{"compound": "Ga6NP4As", "space_group": "P3m1", "method": "TPSS", "remark": "doubtful: it includes the strain energy of another functional's geometry", "formation energy per atom [eV atom⁻¹]": -0.3}
{"compound": "Rb6H4ClF", "space_group": "C2/m", "method": "r²SCAN", "formation energy per atom [eV atom⁻¹]": -1.0}
{"compound": "In3Ga3Sb2As4", "space_group": "P3m1", "method": "LDA", "formation energy per atom [eV atom⁻¹]": -0.1}
{"compound": "Rb2VBr2I4", "space_group": "I4/mmm", "method": "WC", "remark": "doubtful: it includes the strain energy of another functional's geometry", "formation energy per atom [eV atom⁻¹]": -1.2}
{"compound": "Sr2CuNi3P4", "space_group": "P-4m2", "method": "PET-OMat-S (machine-learned potential)", "formation energy per atom [eV atom⁻¹]": -0.7}
{"compound": "Nb2Cu3Al", "space_group": "P63/mmc", "method": "MACE-MPA-0 (machine-learned potential)", "formation energy per atom [eV atom⁻¹]": -0.1}
{"compound": "TiRuCo2Si5", "space_group": "P3m1", "method": "GGA-PBEsol", "formation energy per atom [eV atom⁻¹]": -0.5}
{"compound": "KScS2", "space_group": "C2", "method": "GGA-PBEsol", "formation energy per atom [eV atom⁻¹]": -1.5}
{"compound": "TiSnS2Se2", "space_group": "P-3m1", "method": "vdW-DF-cx", "remark": "doubtful: it includes the strain energy of another functional's geometry", "formation energy per atom [eV atom⁻¹]": -0.9}
{"compound": "InGa6Sb7", "space_group": "R3m", "method": "GGA-PBEsol", "formation energy per atom [eV atom⁻¹]": -0.1}
{"compound": "Y3Hg2Al7", "space_group": "R-3m", "method": "vdW-DF2", "formation energy per atom [eV atom⁻¹]": -0.3}
{"compound": "CoAg3C6N6", "space_group": "P-31m", "method": "MS1", "remark": "doubtful: it includes the strain energy of another functional's geometry", "formation energy per atom [eV atom⁻¹]": 0.4}